stannite Cu2ZnGeS4 in I-42m, Pb substituting for Ge, 1 in 4; SevenNet-l3i5 (machine-learned potential); ΔE_sub: 0.92 eV
cubic double perovskite InKCs2Cl6, Pb_{In} defect, 1 out of 4; PET-OMat-S+D3(BJ) (machine-learned potential); ΔE_sub: 1.69 eV
Ag3Ti3S8 in R-3m, No. 166, Sn_{Ti} defect, 1 out of 6; DFT-PBEsol; ΔE_sub: 2.81 eV
ZrBaO3 in I4/mcm, No. 140, Te_{Zr} defect, 1 out of 8; MACE-MPA-0+D3(BJ) (machine-learned potential); ΔE_sub: 7.33 eV
CoV3 in Pm-3n, No. 223, Al_{V} defect, 1 out of 24; DFT-PBEsol; ΔE_sub: -0.14 eV
ordered Ge0.375Si0.625 in I-42m, No. 121, Al_{Ge} defect (site 1 of 2), 1 out of 24; optB88-vdW (remark: doubtful: it includes the strain energy of another functional's geometry); ΔE_sub: 0.31 eV
Sn2GeTe4 in P-1, No. 2, Al_{Sn} defect, 1 out of 10; SOGGA (remark: doubtful: it includes the strain energy of another functional's geometry); ΔE_sub: -0.09 eV
chalcopyrite ZnSiAs2, Pb_{Zn} defect, 1 out of 10; DFT (LDA) (remark: doubtful: it includes the strain energy of another functional's geometry); ΔE_sub: 2.17 eV
Zn2WO4 in C2/c, P substituting for O (3-fold site), 1 in 16; DFT-PBEsol; ΔE_sub: 5.04 eV
In3GaPSb3 in P1, Si substituting for P, 1 in 4; r2SCAN+D3(BJ) (remark: doubtful: it includes the strain energy of another functional's geometry); ΔE_sub: 1.29 eV
Ag2ZnIn in I4/mmm, Cu substituting for Ag, 1 in 16; DFT-r2SCAN; ΔE_sub: 0.19 eV
ZrNi2Ge2 in P4/nmm, No. 129, Al_{Ge} defect (5-fold site), 1 out of 16; MACE-MPA-0 (machine-learned potential); ΔE_sub: 0.40 eV
ZnNb4Si in P4/mcc, No. 124, Ge_{Si} defect, 1 out of 4; DFT-PBEsol; ΔE_sub: 0.62 eV
Hf3ZrTiN5 in R3m, C substituting for N (site 2 of 5), 1 in 20; DFT-PBEsol; ΔE_sub: 1.49 eV
TaCrB4 in P6/mmm, Co substituting for Cr, 1 in 4; MS-B86bl (remark: doubtful: it includes the strain energy of another functional's geometry); ΔE_sub: 0.98 eV
BiCa8Sb5 in I-4, No. 82, Sn_{Sb} defect (site 1 of 2), 1 out of 10; AM05; ΔE_sub: 1.20 eV